First-principles data

Formula, Symmetry, System, Method, Energy of substitution [eV]
PbB2ZrO6, R-3, "Bi substituting for Pb, 1 in 7", r2SCAN, 2.9